crystal  symmetry  system  functional  remark  result
CoAgAl2  Cmme  -  EAM (force field)  doubtful: it relaxed to a cell whose proportions differ from the given one's by over 8%  compression modulus 128 GPa
CuHg2BS4  I-4  -  r²SCAN  -  cell parameter a 5.495 Å; unit cell dimension c 10.19 Å; density ρ 6.519 g/cm³; mean NN distance 2.146 Å; shortest nearest-neighbor distance 1.943 Å
SiBiTe3  -  sheet  HSE06  -  VBM depth below vacuum 5.76 eV
AuIn2 (3 1 1) surface  Fm-3m  9.9 Å film  r²SCAN  -  mean NN distance 2.794 Å; slab thickness d between the centres of the outermost atoms 9.006 Å; shortest nearest-neighbor distance 2.728 Å